First-principles data

With DD-r2SCAN, we obtain for a boron substitutional on silicon complexed with a lanthanum substitutional on hafnium (B_Si–La_Hf) in hafnon (hafnium(IV) silicate) (in its lowest form at each charge) (remark: not checked against measurements) a V_rel (q = 0) of 12.0 Å^3, a strain derivative of the formation energy in charge state 0 under tensile biaxial strain in the (001) plane of -180 meV/%, a strain derivative of the defect formation energy for uniaxial stress along [100] (tensile strain positive), charge state 0, minimum over defect orientations of -94 meV/% and a highest slope of formation energy vs. tensile strain among defect orientations, uniaxial stress along [100], charge 0 of -77 meV/%.
Calculations on the S_O substitutional defect near the interface of amorphous HfO₂ on 1L MoS₂ (1.4 Å into the amorphous HfO2 from interface 2, at a site bonded to 3 Hf) with HSE06+D3(BJ) (remark: one site in one model; this method missed its lab check) yield an isotropic 33S hyperfine parameter at the most spin-polarized atom in charge state +5 of 77.1 MHz.
With HSE06 on r2SCAN geometries, we obtain for an O atom (bonded to 2 In and 2 Zn; 2.83 Å from the defect) (the higher in coupling of 2 such) at an O vacancy holding one H (charge -1; as H on metal; the missing O was bonded to 1 In and 3 Zn; nearest metals Zn at 1.9 Å, Zn at 2.1 Å, In at 2.3 Å, Zn at 2.4 Å and Zn at 2.8 Å) in amorphous In-Zn oxide (In:Zn = 1:2) (remark: such values missed their lab check; a learned potential made the glass; it may ionize in a larger cell; metals trap two of the electrons, and in HSE06 such forms are almost never as stable as charge +1) a ¹⁷O quadrupolar coupling constant C_Q of 2.87 MHz.
With DFT (r2SCAN), we obtain for a boron substitutional on gallium complexed with a lithium substitutional on gallium (B_Ga–Li_Ga) in gallium mononitride (charge -1, C1 symmetry, local vibrational mode: the 8th highest of 9, in a phonon gap) (remark: its lab check passed, but had no case like this) a harmonic vibrational wavenumber of 403 cm-1 and a harmonic frequency with ⁶Li replacing ⁷Li at the defect's Li site of 411 cm-1.
With r2SCAN+rVV10, we obtain for a free-standing (110) slab of monoclinic (P21/c) HfO₂ with 8 cation layers (with 3 HCl taken up on each face per 38 Å² cell) (remark: not checked against measurements) an eff. coordination no., cation layer 1 from the surface, avg. of both faces of 6.6, an eff. coordination no., cation layer 2 from the surface, avg. of both faces of 6.7, an eff. coordination no., cation layer 3 from the surface, avg. of both faces of 6.7 and an eff. coordination no., cation layer 4 from the surface, avg. of both faces of 6.8.
With rev-vdW-DF2, we obtain for solid Gd(C9H19N2)(C5Me5)2 (C9H19N2 has SMILES CCC(=NC(C)C)[N-]C(C)C) (molecular crystal, space group P21/c, 4 formula units per primitive cell, hypothetical packing copied from the Y analogue) (remark: this method missed its lab check on differences between like compounds; this functional's sublimation energies depend on the pseudopotentials) a static-lattice sublimation energy of 152.5 kJ mol⁻¹, a molar enthalpy of sublimation at T = 298 K, taken as the electronic sublimation energy minus 2RT of 147.6 kJ mol⁻¹, a crystal dissociation energy into unrelaxed monomers of 157.5 kJ mol⁻¹ and a ΔE_intra (crystal conformation → relaxed gas-phase conformation) of -5.0 kJ mol⁻¹.
With PBE0-D3(BJ)/SMD//B3LYP-D4 with no outer waters, we obtain for the aqueous conversion of [Zr(C2H3O2)(OH)2(H2O)5]⁺ (dodecahedral, singlet, ligand bound by 1 carboxyl O) to [Zr(C2H3O2)(OH)2(H2O)3]⁺ (octahedral, singlet, ligand bound by 1 carboxyl O) (balanced by liquid water; ligand, in any protonation state: acetate) (remark: not checked against measurements) a standard Gibbs free energy change at 25 °C of -33.0 kJ mol⁻¹.
With RPBE//rev-vdW-DF2, we obtain for the elementary step Hf(CH₃O)(CH₃)(ad) → Hf(CH₃O)(ad) + CH₃(ad) on HfSi(210) terminated by Si atoms (axis order b < c < a) (remark: this method puts whole depositions too far uphill) a Δ_rE for separately adsorbed species of 1.25 eV.
With HSE06-D3(BJ)//r2SCAN+rVV10, we obtain for the reaction Si2H6(g) → SiH3* + SiH3* (dissociative adsorption; the two halves go to the two atoms of one dimer) at whichever two nearby dimer atoms give the lowest path (bare Ge and bare Ge) on clean germanium (001) 2×1 surface under an equibiaxial in-plane strain of −3.0% (2.41 nm² cell) (remark: not checked against measurements) an E_ads of the unreacted molecule (negative = bound) of -0.73 eV and a reaction energy with the separated reactants as the zero of energy, to the product of -2.11 eV.
With ωB97M-V//ωB97X-D3(BJ), we obtain for gaseous LaCl3(PMe3) (name: trichloro(trimethylphosphine)lanthanum) (remark: not checked against measurements) a vertical ionization energy of 9.66 eV, an IP_ad of 8.25 eV, an E(neutral) − E(anion) with both at the neutral equilibrium geometry of 0.14 eV, an EA (adiabatic) of 0.67 eV and a vertical detachment energy of the anion of 1.07 eV.
With r2SCAN+rVV10, we obtain for the etch step (*Si)2(*SiBr)SiBr + H2O(g) + H2O(g) → (*Si)2(*SiBr)Si(OH) + HBr(g) + H2O(g) (H2O replacing Br, with a second H2O as the proton's relay) on (2×1)-reconstructed Si(100) surface with each dimer atom capped by a single Br (1.18 nm² cell) a zero-point energy correction to the barrier relative to the adsorbed reactant of 0.02 eV, a ZPE correction to the transition-state energy relative to the separated reactants of 0.14 eV, a zero-point correction ΔE_ZPE to the adsorption energy of the co-adsorbed reactant pair of 0.12 eV and a zero-point vibrational energy (ZPVE) correction to the reaction energy, with reactants and products at infinite separation of -0.07 eV.
Calculations on gaseous BCl2(O2CH) (name: dichloro(formato)borane) with G0W0@ωB97X-D3(BJ)//ωB97X-D3(BJ) (remark: not checked against measurements) yield a binding energy of occupied level 13 counted down from the HOMO, degenerate levels counted once of 22.8 eV, a binding energy of occupied level 14 counted down from the HOMO, degenerate levels counted once of 25.9 eV, a binding energy of occupied level 15 counted down from the HOMO, degenerate levels counted once of 26.7 eV, a binding energy of occupied level 16 counted down from the HOMO, degenerate levels counted once of 32.6 eV and a binding energy of occupied level 17 counted down from the HOMO, degenerate levels counted once of 34.8 eV.